Calculated properties

According to DFT (r2SCAN), a neutral vanadium-on-Mg antisite defect in VMg$_{3}$O$_{4}$ (space group Pm$\bar{3}$m, #221) (vs. pure elements, 32 atoms/cell) has a formation energy E$_{f}$ of 1.65 eV. According to BEEF-vdW, a Sb$_{\mathrm{Te}}$ center in MnPd$_{2}$Te$_{4}$ (space group I4$_{1}$/amd, #141) (1 of 16 replaced) has a density of states N(E) averaged over approximately E$_{F}$ ± 0.4 eV of 0.644 states/eV per atom, a spin polarisation near the Fermi level of -13.18 %, a total magnetic moment per cell of 10.55 μB and a largest atomic spin magnetic moment of 3.139 μB. According to DFT (PBEsol), the (311) surface plane of GaPu$_{3}$ (space group Pm$\bar{3}$m, #221) (slab thickness = 8.0 Å) (remark: not the ground state) has an average nearest-neighbor distance of 2.998 Å, a film thickness (nucleus to nucleus) of 6.674 Å and a minimum atomic pair distance r$_{min}$ of 2.970 Å. At the DFT-LDA level, a free-standing 2D crystal of Hf$_{3}$S$_{5}$Te (space group P31m, #157) (1 layer thick) shows a VBM depth below vacuum of 6.01 eV. According to DFT (PBEsol), Pd$_{3}$Fe (space group I4/mmm, #139) (remark: without LO-TO splitting) has a maximum zone-center phonon frequency (no LO-TO splitting) of 226 1/cm. According to hybrid DFT (HSE06), TiScGe$_{4}$ (space group Amm2, #38) has a density of states N(E) averaged over approximately E$_{F}$ ± 0.2 eV of 0.271 states/eV per atom. At the DFT (PBEsol) level, the (100) surface plane of PdPtCo$_{2}$ (space group P4/nmm, #129) (slab thickness = 6.6 Å) shows a magnetic moment of 1.15 μB per atom. At the DFT (r2SCAN) level, CuRuO$_{4}$ (space group P2$_{1}$/c, #14) shows an a of 5.328 Å, a cell parameter along the b axis of 4.388 Å, a c-axis lattice parameter of 5.510 Å, a calculated density of 6.291 g/cm^3, an average nearest-neighbor distance of 1.875 Å and a β angle of the conventional unit cell of 110.5 deg. At the DFT (PBEsol) level, the (010) surface of GaTaO4 (space group Pnc2) (11.6 Å film) shows a CBM depth below vacuum of 4.68 eV. At the DFT (PBEsol) level, the (100) surface of Co3Ni2O8 (space group C2/m) (4.4 Å film) (remark: doubtful) shows a surface energy per unit area of 0.71 J/m2. According to optB88-vdW, a Sn$_{\mathrm{Si}}$ center (9-fold site) in Rh$_{3}$ScSi$_{7}$ (space group R$\bar{3}$c, #167) (1 of 28 replaced) has a density of states N(E) averaged over approximately E$_{F}$ ± 0.4 eV of 0.233 states/eV per atom. According to optB88-vdW, a free-standing 2D crystal of HfTeSe$_{4}$ (space group C2/m, #12) (3-layer stack) has a VBM depth below vacuum of 5.73 eV. At the r²SCAN0 level, a neutral Bi vacancy in Cd2AlBiO6 (space group R3) (40-atom cell) shows a computed largest spacing between adjacent energy levels near the Fermi level of 1.638 eV, a computed highest occupied to lowest unoccupied eigenvalue gap of 1.638 eV, a total magnetic moment per cell of 5 μB and a largest atomic spin magnetic moment of 0.753 μB. At the MACE-MPA-0+D3(BJ) (machine-learned potential) level, a Se$_{\mathrm{O}}$ center (site 5 of 6) in monoclinic Nb$_{2}$SrO$_{6}$ (1 of 24 replaced) shows an energy of substitution of 4.65 eV. According to SG4, a neutral V$_{\mathrm{C}}$ center (site 2 of 2) in Ti$_{6}$HfSiC$_{4}$ (space group P$\bar{6}$m2, #187) (vs. pure elements, 48 atoms/cell) (remark: doubtful: it includes the strain energy of another functional's geometry) has a formation energy E$_{f}$ of 2.07 eV. According to PET-OMat-S (machine-learned potential), AgCuMg$_{2}$K$_{2}$Se$_{4}$ (space group P$\bar{1}$, #2) has a cell volume per atom of 28.0 Å^3/atom. At the MACE-MPA-0 (machine-learned potential) level, a neutral Sb-on-Pd antisite (site 1 of 4) in Nb2Pd9Sb (space group P4/mmm) (24-atom cell, from the pure elements) shows a formation energy E$_{f}$ of 1.86 eV. According to PET-OMat-S (machine-learned potential), Hg substituting for In in In2Al3Sb5 (space group Cm) (1 in 6) has an energy of substitution of 0.64 eV. At the hybrid DFT (HSE06) level, the (010) surface of Mg3RhGa2 (space group Immm) (8.8 Å film) shows a computed electronic band gap of 0.00 eV. At the DFT (r2SCAN) level, Ti2TaCo3 (space group Imma) shows an enthalpy of formation of -0.22 eV atom⁻¹. According to r²SCAN+rVV10, a N$_{\mathrm{P}}$ center (next to 3 Al and 1 In) in Al$_{3}$InPAs$_{3}$ (space group P3m1, #156) (1 of 6 replaced) has an energy of substitution of 0.92 eV. At the hybrid DFT (HSE06) level, HfCo$_{6}$Ge$_{4}$ (space group P$\bar{6}$m2, #187) shows a cell volume per atom of 12.4 Å^3/atom. According to PBEsol+DMFT, a neutral Hf$_{\mathrm{Ti}}$ center in Ga$_{2}$Ir$_{2}$Fe$_{2}$TiHf (space group P$\bar{4}$m2, #115) (periodic cell with 32 atoms) has a max. long-lived d moment (PM state) of 0.138 μB and a maximum instantaneous local moment of a d shell of 1.663 μB. According to DFT (r2SCAN), the (110) surface plane of CoRu$_{3}$V$_{4}$ (space group P4/mmm, #123) (slab thickness = 4.2 Å) (remark: doubtful) has a surface energy per unit area of 2.54 J/m2.